First-principles data

We ran r2SCAN meta-GGA on a Mo atom (bonded to 1 O at 2.22 Å, 10 Mo at 2.66 to 3.30 Å and 1 Si at 2.97 Å; in the electrode's outer plane) in a stack of amorphous SiO2 sandwiched between Mo(110) electrodes with 1.8 additional O atoms/nm² (remark: one small model of the interface; the stack has a lower, rebuilt form) and found that its Bader charge of Mo (ground state) is 0.31 e.

When an excess Mo atom in non-crystalline Cu50Zr50 (relaxed from the largest voids, mean over sites) is calculated with r2SCAN meta-GGA (remark: a learned potential made the glass), the Bader charge of Mo (at the easiest hop's saddle) is -1.17 e, the Bader volume of Mo (at the easiest hop's saddle) is 23.1 Å³, the magnetic moment of Mo (at the easiest hop's saddle) is 0.0 μB and the distance from Mo to its nearest atom (at the easiest hop's saddle) is 2.49 Å.